harmonic transition-state theory on r2SCAN+rVV10//rev-vdW-DF2 gives ligand dissociation Ir(C2H4)2(acac)* → acac* + Ir(C2H4)2* on the (100) facet of Ir (acac: acetylacetonate) (remark: the same calculation in rev-vdW-DF2 missed its lab check on barriers; a bond is so stretched that an adsorbate may be little more than its pieces; it probably has a faster way to split; DFT didn't follow the whole path) a log10 of the backward rate constant in s⁻¹ (300 °C, per site at unit coverages) of -0.5.

harmonic transition-state theory on optB88-vdW//rev-vdW-DF2 predicts that the reaction SiH4* → SiH3* + H* on Mo(321) precovered with 5.4 Si per nm² (1.11 nm² cell) (remark: the same calculation in rev-vdW-DF2 missed its lab check on clean surfaces' barriers; an adsorbed state may be short-lived) has a log10 of the backward rate constant in s⁻¹ (300 °C, per site at unit coverages) of 5.7.

harmonic transition-state theory on RPBE//rev-vdW-DF2 gives the reaction Ru(Me-amd)2(CO)2* + O* → Ru(Me-amd)(CO)2* + CH3NC(CH3)(O)NCH3* on Ru(0001) (Me-amd: N,N'-dimethylacetamidinate) (remark: a ligand is bound by another atom than usual; the saddle is only one stage's, and another may be higher; the barrier may be far too high, as the path may not begin at the reactant's lowest pose; DFT didn't follow the whole path) a log10 of the backward rate constant in s⁻¹ (300 °C, per site at unit coverages) of -0.1.

harmonic transition-state theory on RPBE//rev-vdW-DF2 predicts that the reaction N2H4* → 2 NH2* on Rh(211) precovered with 1.7 hfac per nm² (1.78 nm² cell, hfac: hexafluoroacetylacetonate) (remark: the layer has a lower arrangement that the search missed; the search may have missed a lower arrangement of the layer) has a log10 of the backward rate constant in s⁻¹ (300 °C, per site at unit coverages) of -7.8.